Simulation summary

According to PBEsol on r²SCAN geometries, a Ru_Ag center in cubic elemental silver (space group Fm-3m) has a magnetic moment on the Ru atom of 0 μB.